Crystal	Space group	System	Functional	Remark	Result
wurtzite gallium nitride	-	Na_Ga, charge -2, no free-carrier scattering, 1e20 defects/cm³, averaged over directions	PBEsol (partly with r2SCAN force constants) + T-matrix and Boltzmann transport	the same calculation in r2SCAN missed its lab check on dopants that give free carriers; the defect's scattering is probably a little low	kL (T = 300 K, boundary scattering length 20 nm) 17.0 W/(m K); kL (T = 300 K, boundary scattering length 100 nm) 39.7 W/(m K); kL (T = 300 K, boundary scattering length 1000 nm) 75.6 W/(m K)
gas-phase reaction Sc(SH)3 → Sc(SH)2 + SH	-	-	PBE0-D3(BJ)	-	initial-state Sc-S bond length for the ligand that is lost 2.382 angstrom; total bond order to the leaving ligand (Wiberg-Mayer analysis) 0.99; relaxed force constant of the bond that breaks 173 N/m; atoms-in-molecules (AIM) charge on the leaving ligand in the reactant -0.63 e; De to unrelaxed fragments 397 kJ mol⁻¹
amorphous In-Ga-Zn oxide (In:Ga:Zn = 5:1:6)	-	Zn atom (bonded to 3 O; to 4 O without the defect; 2.31 Å from the defect) at an O vacancy holding one H (charge -1; as H on metal; the missing O was bonded to 1 In, 1 Ga and 2 Zn; nearest metals Zn at 2.0 Å, In at 2.1 Å, Zn at 2.3 Å, Ga at 2.4 Å and Zn at 2.9 Å)	DFT-r2SCAN	not checked against measurements; a learned potential made the glass; it may ionize in a larger cell; metals trap two of the electrons, and in HSE06 such forms are almost never as stable as charge +1; without the cell's charged background, about 0.2 eV higher per unit of positive charge; with the core hole its sign may differ	Zn 1s binding energy shift without final-state effects, relative to the Zn average in the defect-free film 0.66 eV; ΔEB(Zn 1s, initial state) with respect to the same site in the defect-free cell 0.80 eV
MoF₆ on unpassivated NiSi(010) in Pnma notation (short axis = b)	-	coverage 0.89 per nm², intact	vdW-DF2	partly dissociated, with a bond stretched by over 18%; the thin slab distorts; the surface is metastable, as it has a lower form; at best metastable, as a reacted form is lower in r2SCAN+rVV10	shortest interfacial F-Si bond, adsorbate F to substrate Si 1.72 angstrom
reaction of the NH₂O⁻ anion with SiH₂(GeH₃)–GeH₃ (model compound for SiGe) that cleaves the Si–Ge linkage in water	-	3 further explicit waters, etchant at 1 mol/L, associative path	PBE0-D3(BJ)/SMD//B3LYP-D4	this method missed its lab check; the change with temperature is unreliable; ωB97M-V's barriers for Ge and SiGe are far above those from measured etch rates	lg(k/s⁻¹) per bond from Eyring theory at 80 °C and c(etchant) = 1 mol/L 2.4
a free-standing (110) film of 8 cation layers cut from polar orthorhombic (Pca21) HfO2	-	polar axis c, at -3% biaxial strain, bare	r2SCAN+rVV10	the same calculation in HSE06 missed its lab check; it may have no barrier to the lower form; only metastable; the k-mesh can miss a band edge	E_vac − E_VBM(bulk) averaged over both surfaces 6.25 eV
beta-gallium oxide	-	F_O–V_Ga center, charge 0, spin 1, on the Ga site with 4 O at a mean 1.84 Å and the O site with 3 Ga at a mean 1.91 Å, about C1 symmetry, nucleus: O with 3 Ga at 1.87 to 2.01 Å, 3.18 Å from the atom with the most spin	DFT-HSE06	-	¹⁷O principal hyperfine coupling constant (smallest in magnitude) 12.5 MHz; ¹⁷O HFC principal value Aii (second largest in magnitude) 12.8 MHz; ¹⁷O HFC principal value Aii (greatest in magnitude) -109 MHz; core contribution to the ¹⁷O Fermi contact term 35.0 MHz
Si(111) slab with H atoms on the remaining surface sites	-	band of the bend of SiH bonded to three Si (6 modes per cell) at the reacting site after the step SiH2Cl2(g) → SiHCl2* + H* (at two neighbouring top atoms (bare Si and bare Si)), 1.2 nm² cell	DFT-PBEsol	not checked against measurements; the product may have lower forms; rough, from few k-points	infrared band strength per cell, summed over the two in-plane axes 1900 km/mol
SF₆ on low-cristobalite SiO₂(101) with OSiMe3 and OH densities of 2.4 and 2.4 per nm², respectively	-	coverage 0.61 per nm², intact	r2SCAN+rVV10	not checked against measurements; one of several forms of this termination	E_ads (negative for stable adsorption) -0.25 eV
aqueous-phase deprotonation reaction [Ru(C₃H₃O₄)(H₂O)₄]²⁺ → [Ru(C₃H₂O₄)(H₂O)₄]⁺ + H⁺	-	ligand, in any protonation state: malonate	PBE0-D3(BJ)/SMD//B3LYP-D4 with 12 explicit outer waters	the same calculation in ωB97M-V/SMD missed its lab check; the method's mean absolute error on like measurements is 2.2 log units	dissociation constant (pKa, 25 °C) -3.7
clean Si(001)-(2×1)	-	reaction Ge2H6(g) → Ge2H5* + H* (dissociative adsorption) at the two atoms of one dimer (bare Ge and bare Ge), 2.36 nm² cell	transition-state theory on HSE06-D3(BJ)//r2SCAN+rVV10	r2SCAN+rVV10 missed its lab check on barriers; a barrierless path may exist	log10 of the rate in s⁻¹ per unoccupied site for gas-phase reactant at 1 Torr crossing the barrier at 400 °C 2.5; log10 of the rate in s⁻¹ per unoccupied site for gas-phase reactant at 1 Torr crossing the barrier at 600 °C 2.3; log10 of the rate in s⁻¹ per unoccupied site for gas-phase reactant at 1 Torr crossing the barrier at 800 °C 2.1; log10 of the rate in s⁻¹ per unoccupied site for gas-phase reactant at 1 Torr crossing the barrier at 1000 °C 2.1; base-10 logarithm of the rate constant (s⁻¹) at 400 °C, with the adsorbed state as the initial state 7.0; base-10 logarithm of the rate constant (s⁻¹) at 600 °C, with the adsorbed state as the initial state 8.1
pristine Co(0001)	-	reaction Ru(tmm)(CO)3 → C7H5O3Ru* + H* (by C-H scission; Ru(tmm)(CO)3 = tricarbonyl(trimethylenemethane)ruthenium), 0.84 nm² cell, gas at 10 Pa	transition-state theory on rev-vdW-DF2//r2SCAN+rVV10	this method missed its lab check on sticking probabilities; assumes that the H is carried off; the adsorbed molecule has a nearly broken bond; with estimated vibrations	log10(net TOF / s⁻¹) at 150 °C, without competing reactions 4.2; log10(net TOF / s⁻¹) at 250 °C, without competing reactions 4.2; log10(net TOF / s⁻¹) at 350 °C, without competing reactions 4.1; log10(net TOF / s⁻¹) at 450 °C, without competing reactions 4.1
wurtzite AlN	P63mc	C on N's site next to Ge on Al's site, in its lowest form at each charge	DFT-HSE06	not checked against measurements	(0/-2) charge transition level above the VBM at -1.5% hydrostatic volume change 5.474 eV; (0/-2) charge transition level above the VBM at +1.5% hydrostatic volume change 5.313 eV; thermodynamic transition level ε(0/-2) relative to the valence band maximum under -2% biaxial strain in the (001) plane 5.632 eV; thermodynamic transition level ε(0/-2) relative to the valence band maximum under +2% biaxial strain in the (001) plane 5.115 eV; (0/-2) charge transition level above the VBM at -1% strain under uniaxial stress along [100], most favorable defect orientation 5.440 eV; (0/-2) charge transition level above the VBM at +1% strain under uniaxial stress along [100], most favorable defect orientation 5.336 eV
Ni(CO)₂ on the mixed aluminum/nickel-terminated NiAl (110) surface	-	-	RPBE//rev-vdW-DF2	the same calculation in rev-vdW-DF2 missed its lab check	formation energy w.r.t. Ni(s) + CH₄(g) + H₂O(g) + H₂(g) 3.62 eV
elementary step Si₂H₆_ad → 2 SiH₃_ad on Si-terminated TaSi₂(101̄2)	-	-	harmonic transition-state theory on optB88-vdW//rev-vdW-DF2	the same calculation in rev-vdW-DF2 missed its lab check on barriers; an adsorbate has partly split; it probably has a faster way to split; no saddle, as the path falls straight to the products	lg(k_fwd/s⁻¹) at 200 °C 9.8; lg(k_fwd/s⁻¹) at 300 °C 10.2; lg(k_fwd/s⁻¹) at 400 °C 10.6
HNEtMe adsorbed on Ru(0001), with a quarter layer of O in hcp hollows (2×2)	-	coverage 0.99 per nm², intact	rev-vdW-DF2	not checked against measurements	E_ads (negative for stable adsorption) -1.48 eV
freestanding Hf₀.₅Zr₀.₅O₂ membrane with (111) faces and 3 cation layers, derived from the centrosymmetric Pbcn polymorph	-	indexed on a 4.9 × 5.7 × 5.2 Å cell, Hf and Zr in alternate planes, bare	r2SCAN+rVV10	not checked against measurements; it may have no barrier to the lower form; only metastable	layer-averaged bond length for cation layer 1 (layer 1 at the face with the higher vacuum level) 2.050 angstrom; layer-averaged bond length for cation layer 2 (layer 1 at the face with the higher vacuum level) 2.086 angstrom; layer-averaged bond length for cation layer 3 (layer 1 at the face with the higher vacuum level) 2.055 angstrom
gaseous Mo(CH2CHCH2)4	-	10 Pa in 100 Pa of N2	unimolecular rate theory on r2SCAN-D4//PBE0-D3(BJ)	the same calculation in ωB97M-V missed its lab check on main-group rates	log10 of the upper limit to the total single-step unimolecular decomposition rate in s⁻¹ at 100 °C -1.9; log10 of the upper limit to the total single-step unimolecular decomposition rate in s⁻¹ at 200 °C 3.1; log10 of the upper limit to the total single-step unimolecular decomposition rate in s⁻¹ at 300 °C 5.7; log10 of the upper limit to the total single-step unimolecular decomposition rate in s⁻¹ at 400 °C 6.5; lower bound on decomposition temperature T_dec, defined by a total one-step unimolecular rate of 0.01 s⁻¹ 100 °C
In2O3 (Ia-3) with Nb on 6.25% of the In sites (1.9×10²¹ cm⁻³)	-	periodic array of neutral dopants, site beside 6 O, at the undoped r2SCAN lattice, site symmetry 2, no spin-orbit coupling	HSE06 on r2SCAN geometries	not checked against measurements; another form is close in energy, and other methods may prefer it; the Fermi level is uncertain	EF − EC 1.613 eV
originally adsorbate-free amorphous InGaZnO₄ following oxygen-to-chlorine exchange (6.0 O removed per nm², 2 Cl added per O removed)	-	reaction O(surface) + 2 HCl(g) → 2 Cl(surface) + H2O(g), 1.16 nm² cell	RPBE//r2SCAN+rVV10	not checked against measurements; a rebuilt layer, which a real surface needn't reach; one patch of a glass that a learned potential made	mean differential reaction energy over the range from zero to this coverage -1.51 eV; average reaction energy from 3.4 per nm² to this coverage -1.28 eV
Mo(110) with half a monolayer of O adsorbed at three-fold hollows in a (2×1) pattern	-	B atom (bonded to 4 H and B; 1.9 Å above the adsorbate-free surface's top heavy atom) of intact adsorbed B2H6, coverage 0.89 per nm²	PBEsol ΔSCF on r2SCAN+rVV10 geometries	its lab check passed, but had no case like this; at best metastable, as a reacted form is lower	B 1s core-electron binding energy (CEBE) from EF on a scale anchored to one measured line 190.08 eV
amorphous 4:2:3 indium-gallium-zinc oxide	-	metal atom (of those within 4 Å) whose 1s level changes most at interstitial H (charge +1)	DFT-r2SCAN	such values missed their lab check; a learned potential made the glass; some sites include a lasting rearrangement of the glass	average absolute value of e²qQ/h (C_Q) for ⁶⁷Zn at 11 such sites occupied by zinc 23.2 MHz; min abs(C_Q) of ⁶⁷Zn over 11 sites where the atom is Zn 10.8 MHz; largest absolute ⁶⁷Zn NQCC (C_Q) of 11 sites with Zn in that position 40.7 MHz; standard deviation (1σ) of the magnitude of the ⁶⁷Zn quadrupolar coupling constant C_Q over 11 Zn sites 9.7 MHz
one H sitting in an O vacancy of amorphous In-Zn oxide having In:Zn = 2:1	-	mean over 3 sites with 4 In around the site	DFT-HSE06	a learned potential made the glass; not checked against measurements; in r2SCAN it would probably ionise first at some sites	lowest single-jump barrier, M–H → M′–H, charge +1 1.02 eV
bare Pt(111) surface	-	C atom (in C8H10O2Ru; bonded to 3 H and C; one of 2 alike) of the adsorbed product of the step Ru(dmbd)(CO)3 → Ru(dmbd)(CO)2* + CO* (dmbd = 2,3-dimethylbutadiene), coverage 0.94 per nm²	r2SCAN ΔSCF on r2SCAN+rVV10 geometries	its lab check passed, but had no case like this; the program warned about the relaxation's electronic state; the product may have lower forms	C 1s core-electron binding energy (CEBE) from EF on a scale anchored to one measured line 284.11 eV